DFT results

We ran B1WC on HgN3 in P21/c and found that its calculated electronic band gap is 3.50 eV. We ran HSE06+D3 on CdBi2S4 in R-3m (-1.5% uniaxial strain along [1-100]) and found that its calculated electronic band gap is 1.70 eV. We ran DFT (LDA) on calcium rhodium phosphide (Ca2Rh3P) in R-3m and found that its calculated electronic band gap is 0.00 eV. When gallium aluminum nitride (Ga7AlN8) in Cm is calculated with mBJ, the calculated electronic band gap is 3.30 eV. When calcium fluorotitanate (CaTiF6) in Fm-3m (+1% biaxial strain in the (001) plane) is calculated with hybrid DFT (HSE06), the calculated electronic band gap is 7.00 eV. We ran DSH on magnesium cadmium zinc sulfide (Mg3CdZn2S6) in Cm and found that its calculated electronic band gap is 4.22 eV. We ran r2SCAN0 on gallium aluminum arsenide (GaAl2As3) in P3m1 and found that its calculated electronic band gap is 2.85 eV. When YAP (yttrium monoaluminate) (+0.5% biaxial strain in the (001) plane) is calculated with hybrid DFT (HSE06), the calculated electronic band gap is 7.48 eV. We ran DFT (r2SCAN) on lanthanum pyrosilicate (La2Si2O7) in Fd-3m and found that its calculated electronic band gap is 4.85 eV. When Mn2Co3NiAu2N in Fmm2 (-2.25% biaxial strain in the (001) plane, other dimensions held) is calculated with DFT (PBEsol), the calculated electronic band gap is 0.00 eV. We ran DFT (LDA) on niobium tin platinum selenide (NbSnPtSe6) in R3 (on the lattice of NbSnPtS6) and found that its calculated electronic band gap is 0.00 eV. We ran PBEsol+DMFT on NiAs-type molybdenum mononitride and found that its calculated electronic band gap is 0.00 eV. Experiment gives MoN (phase not stated) a band gap of 0 eV (a metal, no gap). We ran B3PW91 on Zr3PtS6Se2 in P3m1 and found that its calculated electronic band gap is 1.51 eV. When C14 Laves phase TiCr2 is calculated with DFT (r2SCAN), the calculated electronic band gap is 0.00 eV. When Ga6NP5 in P3m1 is calculated with hybrid DFT (HSE06), the calculated electronic band gap is 0.43 eV. When vanadium tetraphosphide (VP4) in C2/c is calculated with TM, the calculated electronic band gap is 0.00 eV. We ran DD-RSH-CAM on C22H10Cl4N2 in P-1 (at 1 GPa) and found that its calculated electronic band gap is 2.93 eV. When MgPb3S2SeTe in I4mm (-0.8% uniaxial strain along [110]) is calculated with hybrid DFT (HSE06), the calculated electronic band gap is 1.23 eV. We ran hybrid DFT (HSE06) on sodium lithium indium fluoride (NaLi2InF6) in R3 and found that its calculated electronic band gap is 7.67 eV. When Ba4YSbO8 in Cmmm is calculated with DFT (LDA), the calculated electronic band gap is 3.07 eV. We ran HSEsol on CdInSbSe in R3m and found that its calculated electronic band gap is 0.31 eV. When intermetallic Fe2Pt3Cu2 in C2/m is calculated with hybrid DFT (HSE06), the calculated electronic band gap is 0.00 eV. We ran optPBE-vdW on intermetallic Fe2CoPd9 in P4/mmm (+4.5% shear strain between [001] and [100]) and found that its calculated electronic band gap is 0.00 eV. When HgGaCl4 in P-1 (-1.2% uniaxial strain along [100]) is calculated with r2SCAN+D3(BJ), the calculated electronic band gap is 3.09 eV.